Ca3CrMnO6 (space group R-3c) / PBE+U / unit-cell edge length a: 9.247 Å / cell length c: 10.83 Å
MgO, (001)-plane biaxial strain: +1.6% / LDA / calculated band gap E_g: 4.59 eV; vs experimental value: unstrained MgO (Fm-3m): band gap 7.7 eV (approximate)
Mg4CaBaP4 (space group P2/m, #10), (100)-plane biaxial strain: +2% / MACE-MPA-0 (machine-learned potential) / energy relative to the unstrained structure: 7.155 meV per atom / mean biaxial stress (tension positive): 2.375 GPa
GeSb2Te4 (space group I-4m2) / PBEsol / volume: 30.7 A^3/atom